At the r2SCAN+rVV10 level, a C atom (bonded to 2 O and C, and to O of the surface) of intact adsorbed CF3COOH on amorphous HfO2 with 6.7 OH per nm² (coverage 0.84 per nm²) (remark: one small patch, and a learned potential made the glass; at best metastable, as a reacted form is lower; a bond of the surface opens) shows a shortest C-O bond distance of 1.31 Å, a length of the longest carbon–oxygen bond of 1.53 Å, a bond distance R(C–C) of 1.54 Å, a d(C–O_surf) of 1.37 Å and a height above the topmost non-hydrogen atom of the adsorbate-free surface of -0.7 Å.
At the r2SCAN+rVV10 level, a C atom (in CO2; bonded to 2 O, and to O of the surface) of reacted CO2 (inserted into a surface Si-O bond) on non-crystalline SiO2 carrying 4.1 OH per nm² of surface (coverage 0.69 × 10¹⁴ cm⁻²) (remark: one small patch, and a learned potential made the glass; the surface is metastable, as it has a lower form; other products may be lower) shows a shortest C-O bond distance of 1.20 Å, a length of the longest carbon–oxygen bond of 1.35 Å, a d(C–O_surf) of 1.33 Å and a height above the topmost non-hydrogen atom of the adsorbate-free surface of -1.4 Å.